DFT results

With DFT (PBEsol), we obtain for the (10-10) surface of SrAu2In in P63/mmc (12.4 Å film) a density of states within about 0.2 eV of the Fermi level of 0.518 states/eV per atom.
With hybrid DFT (HSE06), we obtain for the (11-20) facet of GaHf2C in P63/mmc (6.5-Å-thick slab) a density of states within about 0.2 eV of the Fermi level of 0.478 states/eV per atom.
With DFT (r2SCAN), we obtain for Rh3Cr in P63/mmc a density of states within about 0.2 eV of the Fermi level of 1.086 states/eV per atom, a spin polarisation near the Fermi level of 25.49 % and a largest spin moment on one atom of 2.846 μB.
Calculations on the (100) facet of ScLa2Mg5 in I4/mmm (10.0-Å-thick slab) with DFT (r2SCAN) (remark: doubtful: the cells may differ in a second way, such as a distortion that only some of them made, so their differences needn't come from the stated change) yield a density of states within about 0.2 eV of the Fermi level of 0.801 states/eV per atom.